Calculated properties

formula, space group, system, theory, remark, result
Ba2MgCd3Ge4, C222, +0.5% biaxial strain in the (001) plane, r2SCAN-L, doubtful, mean density of states in a window of roughly ±0.2 eV centred on EF 0.317 states/eV per atom
HfRh2Ni, P4/mmm, -, r²SCAN, -, mean density of states in a window of roughly ±0.2 eV centred on EF 0.953 states/eV per atom; mean Fermi velocity ⟨vF⟩ 3.345 10⁵ m/s